V-Cr-Rh compound VCr3Rh4 (I4/mmm, tetragonal) by r2SCAN + SOC -> magnetocrystalline anisotropy energy per unit volume -0.69 MJ/m³, magnetocrystalline energy -0.12 meV per magnetic atom
Sc-Co-In compound Sc4CoIn3 (P4/mmm, tetragonal) by r2SCAN + SOC -> magnetocrystalline anisotropy energy per unit volume -0.038 MJ/m³, magnetocrystalline energy -0.039 meV per magnetic atom
Mn-Fe compound MnFe (Pmmn, orthorhombic) by r2SCAN + SOC -> magnetocrystalline anisotropy energy per unit volume 0.054 MJ/m³, magnetocrystalline energy 0.0042 meV per magnetic atom
Nb-Fe-Ru compound Nb2Fe3Ru (P63/mmc, hexagonal) by r2SCAN + SOC -> magnetocrystalline anisotropy energy per unit volume -2.26 MJ/m³, magnetocrystalline energy -0.40 meV per magnetic atom
cobalt iridium copper germanide CoIrCuGe (F-43m, cubic) by r2SCAN + SOC -> magnetocrystalline anisotropy energy per unit volume -4.85 MJ/m³, magnetocrystalline energy -1.5 meV per magnetic atom
Ti-Cr-Ir compound Ti4CrIr3 (P4/mmm, tetragonal) by r2SCAN + SOC -> magnetocrystalline anisotropy energy per unit volume 0.082 MJ/m³, magnetocrystalline energy 0.060 meV per magnetic atom
V-Fe-Ru compound V3FeRu4 (R-3m, rhombohedral) by r2SCAN + SOC -> magnetocrystalline anisotropy energy per unit volume 0.30 MJ/m³, magnetocrystalline energy 0.10 meV per magnetic atom, magnetocrystalline anisotropy field μ₀H_A 2.4 T, magnetic hardness parameter κ 1.92, theoretical limit of the magnetic energy product (BH)_max 20 kJ/m³
V-Pt-Sn compound VPt6Sn (P4/mmm, tetragonal) by r2SCAN + SOC -> magnetocrystalline anisotropy energy per unit volume 1.13 MJ/m³, magnetocrystalline energy 0.88 meV per magnetic atom
Nb-Co-Ga compound Nb3Co4Ga2 (P-3m1, trigonal) by r2SCAN + SOC -> magnetocrystalline anisotropy energy per unit volume -0.27 MJ/m³, magnetocrystalline energy -0.052 meV per magnetic atom
Rb2CaVF6 (Fm-3m) by r2SCAN + SOC -> magnetocrystalline anisotropy energy per unit volume -0.0098 MJ/m³, magnetocrystalline energy -0.0098 meV per magnetic atom
Mg-Mn-Cu-Ga compound MgMnCu4Ga2 (P4/mmm, tetragonal) by r2SCAN + SOC -> magnetocrystalline anisotropy energy per unit volume -0.018 MJ/m³, magnetocrystalline energy -0.012 meV per magnetic atom
V-Mn-Ni compound VMn2Ni9 (P4/mmm, tetragonal) by r2SCAN + SOC -> magnetocrystalline anisotropy energy per unit volume -0.54 MJ/m³, magnetocrystalline energy -0.075 meV per magnetic atom
iron indium sulfide Fe3In2S2 (R-3m, rhombohedral) by r2SCAN + SOC -> magnetocrystalline anisotropy energy per unit volume 0.53 MJ/m³, magnetocrystalline energy 0.13 meV per magnetic atom, magnetocrystalline anisotropy field μ₀H_A 1.9 T, magnetic hardness parameter κ 1.16, theoretical limit of the magnetic energy product (BH)_max 97 kJ/m³
Fe-Au compound FeAu8 (I4/mmm, tetragonal) by r2SCAN + SOC -> magnetocrystalline anisotropy energy per unit volume 0.24 MJ/m³, magnetocrystalline energy 0.23 meV per magnetic atom
molybdenum iron boride MoFeB (Pnma, orthorhombic) by r2SCAN + SOC -> magnetocrystalline anisotropy energy per unit volume 0.15 MJ/m³, magnetocrystalline energy 0.029 meV per magnetic atom
sodium iron fluoride NaFeF6 (P42nm, tetragonal) by r2SCAN + SOC -> magnetocrystalline anisotropy energy per unit volume -0.0071 MJ/m³, magnetocrystalline energy -0.0051 meV per magnetic atom